SnRh in P6<sub>3</sub>/mmc
functional: r2SCAN
reflectance (450 nm): 50 %
reflectance (550 nm): 58 %
reflectance (633 nm): 62 %
reflectance (650 nm): 63 %

ordered SrMg<sub>0.5</sub>Zn<sub>0.5</sub>Bi<sub>2</sub> in I-4m2
functional: r2SCAN+rVV10
reflectance (450 nm): 50 %
reflectance (550 nm): 37 %
reflectance (633 nm): 29 %
reflectance (650 nm): 27 %

Hf<sub>2</sub>CAs in P6<sub>3</sub>/mmc
functional: r2SCAN
reflectance (450 nm): 39 %
reflectance (550 nm): 40 %
reflectance (633 nm): 43 %
reflectance (650 nm): 43 %

LaRuSn3 in Pm-3n
functional: r2SCAN
reflectance (450 nm): 48 %
reflectance (550 nm): 53 %
reflectance (633 nm): 57 %
reflectance (650 nm): 57 %

RuMnSi<sub>2</sub> in Pmma
functional: r2SCAN
reflectance (450 nm): 46 %
reflectance (550 nm): 43 %
reflectance (633 nm): 43 %
reflectance (650 nm): 42 %

In<sub>2</sub>Mg<sub>15</sub>Ba<sub>2</sub> in R-3m
functional: r2SCAN
reflectance (450 nm): 78 %
reflectance (550 nm): 77 %
reflectance (633 nm): 78 %
reflectance (650 nm): 78 %

W<sub>2</sub>YSi<sub>2</sub> in I4/mmm
functional: r2SCAN
reflectance (450 nm): 50 %
reflectance (550 nm): 53 %
reflectance (633 nm): 48 %
reflectance (650 nm): 48 %

AuPtCaSb<sub>2</sub> in P2<sub>1</sub>/m
functional: r2SCAN
reflectance (450 nm): 45 %
reflectance (550 nm): 45 %
reflectance (633 nm): 47 %
reflectance (650 nm): 48 %